Computed values

SevenNet-0 (machine-learned potential) run on PdAuAgIn (space group I4̄m2, No. 119), biaxially strained by -2.4% in the (100) plane finished: strain energy per atom = 5.434 meV per atom, mean biaxial stress (tension positive) = -2.115 GPa
rev-vdW-DF2 run on SrHg₂In₂ (space group I4/mmm, No. 139) finished: near-Fermi-level density of states (DOS, window half-width ≈ 0.2 eV) = 0.393 states/eV per atom
r²SCAN-L run on Rh₂CuAl (space group Fm3̄m, No. 225) finished: calculated band gap = 0.0 eV
MACE-MPA-0 (machine-learned potential) run on Cs₃InP₂ (space group Ibam, No. 72) finished: incompressibility = 14 GPa
PBEsol+D3 run on ordered Mg₀.₅Cd₀.₅Te (space group P4̄m2, No. 115), biaxially strained by +2.4% in the (001) plane finished: calculated smallest valence-to-conduction band gap at the same k-point = 1.478 eV
hybrid DFT (HSE06) run on Hf₂ZrPbO₈ (space group I4̄, No. 82) finished: calculated band gap = 3.6 eV
hybrid DFT (HSE06) run on Zr3TiV2C6 (space group P3m1) finished: near-Fermi-level density of states (DOS, window half-width ≈ 0.4 eV) = 0.228 states/eV per atom
hybrid DFT (HSE06) run on Sr₃Lu₄O₉ (space group R32, No. 155) finished: calculated band gap = 4.8 eV
DFT (r2SCAN) run on Ag, -2% uniaxial deformation along [110] finished: mass density = 10.42 g cm⁻³, average nearest-neighbor distance = 2.844 Å, shortest center-to-vertex distance in the Ag coordination polyhedron = 2.844 Å, longest Ag–X distance (X = first-shell neighbor) = 2.910 Å, average strain perpendicular to the loading direction = 0.715 %; vs observed: unstrained Ag (cubic close-packed, Fm-3m): density 10.5 g/cm³
DFT-PBEsol run on MgAgCu₂ (space group P4/mmm, No. 123) (remark: without LO-TO splitting) finished: ω_max(Γ) = 288 1/cm
PBEsol+D3(BJ) run on ordered InP₀.₈Sb₀.₂ (space group I4̄m2, No. 119) finished: calculated band gap = 0.2 eV
DFT-PBEsol run on FeNi₂ZnN (space group P4/mmm, No. 123) finished: V/N = 10 Å³ per atom
PET-OMat-S (machine-learned potential) run on Y₃Ru₂Cu (space group P4/mmm, No. 123) finished: elastic constant C44 = 31.94 GPa, VRH Poisson's ratio = 0.326, polycrystalline longitudinal elastic wave velocity vl = 4.352 km/s, transverse sound velocity vt of the polycrystalline aggregate = 2.209 km/s, Debye temperature (elastic) = 270.7 K
PET-OMat-S (machine-learned potential) run on Mg₂ScCu (space group I4/mmm, No. 139) (remark: without LO-TO splitting) finished: ω_max(Γ) = 249 1/cm
SevenNet-0 (machine-learned potential) run on ZrTa2Hf3 (space group P4/mmm) (remark: without LO-TO splitting) finished: ω_max(Γ) = 101 1/cm
rev-vdW-DF2 run on IrO2 (space group P42/mnm), -1.2% biaxial strain in the (110) plane finished: near-Fermi-level density of states (DOS, window half-width ≈ 0.2 eV) = 0.471 states/eV per atom
SG4 run on Zn₅SSe₃Te (space group Imm2, No. 44) finished: conduction-band effective mass = 0.10 m₀
DFT (r2SCAN) run on Z phase (TaCrN), biaxially strained by +0.5% in the (100) plane finished: V/N = 11 Å³ per atom
DFT-PBEsol run on ordered Mg₀.₇₅Zn₀.₂₅Se (space group Amm2, No. 38) finished: formation energy from the elements = -1.1 eV/atom
WC run on Zr₂NbAu (space group P4/mmm, No. 123) (remark: doubtful) finished: mean carrier speed at the Fermi energy = 3.628 10⁵ m/s
DFT (r2SCAN) run on Ga₄Al₂NSb₅ (space group P3m1, No. 156) (remark: without LO-TO splitting) finished: ω_max(Γ) = 590 1/cm
HSE03 run on LiLaScCd (space group F-43m) finished: lowest ω_opt(Γ) (< 0 if imaginary) = 103.8 1/cm
WC run on Mo₃AlCN (space group P3̄m1, No. 164) finished: near-Fermi-level density of states (DOS, window half-width ≈ 0.4 eV) = 0.803 states/eV per atom
DFT-PBEsol run on AgHg₂BS₄ (space group Pmn2₁, No. 31) finished: incompressibility = 72 GPa
SevenNet-l3i5 (machine-learned potential) run on ZrRu₃B (space group Pm3̄m, No. 221) finished: V/N = 14 Å³ per atom
DFT-PBEsol run on Ca3MoO6 (space group R-3) finished: elastic constant C33 = 158.1 GPa, elastic constant C44 = 45.36 GPa, VRH Poisson's ratio = 0.310, polycrystalline longitudinal elastic wave velocity vl = 6.915 km/s, transverse sound velocity vt of the polycrystalline aggregate = 3.626 km/s, Debye temperature (elastic) = 505.9 K
DFT (r2SCAN) run on BaHfP2O8 (space group C2/m), +1.5% uniaxial strain along [001], other dimensions held (remark: without LO-TO splitting) finished: ω_max(Γ) = 1191 1/cm
N12 run on Cs₃Rb₂LiSb₂ (space group R3̄m, No. 166) (remark: doubtful: it includes the strain energy of another functional's geometry) finished: formation energy from the elements = -0.3 eV/atom
PET-OMat-S (machine-learned potential) run on V4WFe (space group Cmmm) finished: formation energy from the elements = -0.1 eV/atom
DFT (r2SCAN) run on KRbH2F4 (space group I422) finished: lowest ω_opt(Γ) (< 0 if imaginary) = 78.88 1/cm
DFT (r2SCAN) run on AgTaCl₆ (space group R3̄, No. 148), at 1.5 GPa (remark: without LO-TO splitting) finished: ω_max(Γ) = 385 1/cm
DFT-PBEsol run on LiLaTe₂ (space group R3̄m, No. 166) finished: formation energy from the elements = -1.3 eV/atom